formula; space group; method; minimum P–N interatomic distance [Å]; minimum Sc–N interatomic distance [Å]
Sc2P3N7; P-421m; r2SCAN meta-GGA; 1.58; 2.25